DFT results

F in R-3m, #166, 2 GPa
functional: LDA
lowest zone-centre optic mode frequency (negative when imaginary): 26.90 cm^-1

intermetallic IrIn6 in P4/mmm, #123, 1 GPa
functional: r2SCAN
lowest zone-centre optic mode frequency (negative when imaginary): 19.24 cm^-1

CrTiCN in R3m, at 7.5 GPa
functional: r2SCAN
lowest zone-centre optic mode frequency (negative when imaginary): 216.8 cm^-1

CaPdAl6 in P4/mmm, -2.4% biaxial strain in the (001) plane
functional: SG4
lowest zone-centre optic mode frequency (negative when imaginary): 106.7 cm^-1